Calculated properties

At the HSE level, wurtzite Zn$_{0.67}$Mg$_{0.33}$O doped with Y (4.17% of cation sites), charge-compensated by cation vacancies (2.08% of cation sites) (zero pressure, one Zn$_{29}$Mg$_{16}$Y$_2$O$_{48}$ SQS) (remark: not checked against measurements) shows a longitudinal wave velocity along the c axis at constant electric displacement of 6.48 km/s.
According to PBE0-D3(BJ) on r²SCAN+rVV10 geometries, the reaction Ti-O + H2O → Ti-OH + H-O of one molecule with one Ti-O bond in TiO$_2$ glass (site selected as typical, Ti–O distance 1.77 Å, first shell of 6 O for the attacked Ti and 2 Ti for the leaving O, Ti–O–Ti = 155°) (remark: a learned potential made the glass) has a calculated E$_g$ (Γ point, unreacted cell without the molecule) of 4.97 eV and a calculated HOMO–LUMO gap of the reactant-complex cell at Γ of 5.00 eV.
At the GGA-PBEsol level, a (111) superlattice of perovskite SrTiO3 and CaTiO3 (1 and 1 cation planes in turn, stress-free, space group Pmn21, pseudocubic axes a ≤ b ≤ c, single domain at 0 K and fixed strain) (remark: the same calculation in r2SCAN+rVV10 missed its lab check; the cell is polar, so this may be a frozen ferroelectric's response; omits the quantum motion that keeps real SrTiO3 non-polar) shows a relative permittivity perpendicular to the layers, evaluated between ±1 MV/cm of 255, a polarization induced by 1 MV/cm (normal to the layers, in the stiffer sense) of 12.65 μC/cm², an energy density stored at 1 MV/cm (normal to the layers, in the stiffer sense) of 4.54 J/cm³, a polarization induced by 1 MV/cm (normal to the layers, in the softer sense) of 32.40 μC/cm² and an energy density stored at 1 MV/cm (normal to the layers, in the softer sense) of 17.60 J/cm³.
According to r²SCAN-D4//PBE0-D3(BJ), the gas-phase reaction ZnMe(NiPr2) → ZnMe(NHiPr) + propene (remark: not checked against measurements) has a ΔH‡ (298 K), one step of 247.5 kJ mol⁻¹.
According to RPBE on rescaled r²SCAN geometries, a free-standing 1.13 nm thick (11-20) film of MoP (P-6m2) (7 atomic layers, 300 K, current along [0001]) (remark: not checked against measurements; functionals differ widely on its moments; very sensitive to the Fermi level) has a G$_{ball}$/W of 5.99 G₀/nm, a Sharvin conductance per unit area of 0.407 ×10¹⁵ S/m², a ballistic conductance per area normalized to the bulk value of 0.553 and a σ/σ$_{bulk}$ in the constant relaxation time approximation with τ = τ$_{bulk}$ of 0.247.
According to CCSD(T)//PBE0-D3(BJ), the gas-phase reaction Al(OiPr)3 → AlH(OiPr)2 + Me2CO (remark: not checked against measurements) has a reaction enthalpy at 298 K of 179.7 kJ mol⁻¹.
According to B3LYP-D4/C-PCM with 12 explicit outer waters, [Hf(C$_6$H$_5$O$_2$)(OH)(H$_2$O)$_5$]²⁺ in aqueous solution (dodecahedral, singlet, ligand bound by 1 phenolic O and 1 phenolic OH, protonated at coordinated phenolic O; ligand, in any protonation state: catecholate) has a mean bond length from Hf to the ligand's phenolic O of 2.116 Å, a mean bond length from Hf to the ligand's phenolic OH of 2.331 Å, a mean bond length ⟨Hf–OH⟩ of 2.070 Å, an average Hf–O distance to the coordinated water molecules of 2.270 Å, a count of donated hydrogen bonds to outer-sphere water of 10 and a n$_{HB}$ accepted from outer-shell waters of 3.
At the optB88-vdW//r²SCAN+rVV10 level, an inhibitor layer of aniline (bound by aniline + OH* → C6H6N* + H2O) on hydroxylated monoclinic ZrO$_2$ ($\bar{1}$11) surface with a bridging OH density of 4.5 nm⁻² (A = 1.33 nm² per cell) (remark: r2SCAN+rVV10 missed its lab check on layers' densities and losses) shows a reaction energy per additional molecule on increasing the coverage from 0 to 0.8 nm⁻² of 0.01 eV, a reaction energy per additional molecule on increasing the coverage from 0.8 to 1.5 nm⁻² of -0.10 eV, a reaction energy per additional molecule on increasing the coverage from 1.5 to 2.3 nm⁻² of -0.11 eV and a reaction energy per additional molecule on increasing the coverage from 2.3 to 3 nm⁻² of 0.48 eV.
At the PBE0-D3(BJ)//ωB97X-D3(BJ) level, the gas-phase ion-pair formation e⁻ + Rh(C5Me5)(C2H4) → Rh(C2H4)⁺ + C5Me5⁻ + e⁻ (remark: not checked against measurements) shows a thermochemical onset at 0 K of 9.03 eV.
At the HSE level, a Sb atom occupying an Al lattice site ($\mathrm{Sb_{Al}}$) in YAG (Y$_3$Al$_5$O$_{12}$) (Ia$\bar{3}$d) (at the 16a Wyckoff position with 6 O nearest neighbours, average distance 1.92 Å) (remark: the host's gap may be too narrow) shows a (2+/0) transition level above the valence band of 4.14 eV and a (2+/0) transition level below the conduction band of 2.16 eV.
At the r²SCAN+rVV10 level, wurtzite Al$_{0.75}$Sc$_{0.25}$N co-doped with Zn (8.33% of cation sites) and Ti (8.33% of cation sites) (unstressed single-domain crystal, disorder represented by a single Al$_{28}$Sc$_{12}$Ti$_4$Zn$_4$N$_{48}$ quasirandom cell) (remark: this method missed its lab check) shows a piezoelectric strain coefficient d$_{33}$ of 19.7 pm/V, a piezoelectric strain coefficient d$_{31}$ of -7.2 pm/V, a piezoelectric strain coefficient d$_{15}$ of -2.5 pm/V and a piezoelectric strain coefficient d33,f of a laterally clamped film, along c of 11.00 pm/V.
At the HSE level, Mn at an interstitial site ($\mathrm{Mn_{i}}$) in Si (charge +2, spin 5/2, about Td symmetry, nucleus: Mn with 10 Si at 2.48 to 2.77 Å, part of the defect and with the most spin) (remark: transition-metal guests' couplings missed their lab check; the orbital term is left out, and may be large) shows a smallest-magnitude principal value of the ⁵⁵Mn hyperfine tensor of -92.4 MHz, a ⁵⁵Mn principal HFCC A$_{ii}$ (intermediate in magnitude) of -92.4 MHz, an A(⁵⁵Mn) principal value of largest magnitude of -92.4 MHz and a core-polarization contribution to the ⁵⁵Mn isotropic hyperfine constant of -206 MHz.
At the RPBE//rev-vdW-DF2 level, CH3NCH2 adsorbed on Si-terminated ZrSi2(021) (axes c < a < b) (remark: the same calculation in rev-vdW-DF2 missed its lab check on binding energies) shows a Gibbs free energy change on adsorption (harmonic) at 200 °C and 10 Pa of 0.59 eV, a Gibbs free energy change on adsorption (harmonic) at 300 °C and 10 Pa of 0.87 eV and a Gibbs free energy change on adsorption (harmonic) at 400 °C and 10 Pa of 1.15 eV.
According to ωB97X-D3(BJ), gaseous BrCN (name: cyanogen bromide) has a C–Br interatomic distance of 1.788 Å, a C–N interatomic distance of 1.150 Å and a Br–C–N angle of 180 degrees.
At the scalar-relativistic PBE0 level, a two-atom system of uncharged H and Pt in free space (most stable electronic state found, E = 0 for the dissociated atoms) (remark: not checked against measurements) shows an E$_{int}$ at R = 0.3 Å of 518.0 eV, an E$_{int}$ at R = 0.35 Å of 356.4 eV and an E$_{int}$ at R = 0.4 Å of 251.8 eV.
At the binary-encounter-Bethe (BEB) theory on Hartree-Fock orbitals with an ωB97M-V threshold level, gaseous ZrOF2 (name: difluorooxozirconium) (remark: not checked against measurements; Hartree-Fock's electronic state may differ from DFT's) shows a k$_{iz}$ (Maxwellian, T$_e$ = 2 eV) of 8.4e-17 m³/s, a k$_{iz}$ (Maxwellian, T$_e$ = 3 eV) of 8.3e-16 m³/s, a k$_{iz}$ (Maxwellian, T$_e$ = 5 eV) of 6.4e-15 m³/s and a k$_{iz}$ (Maxwellian, T$_e$ = 10 eV) of 3.9e-14 m³/s.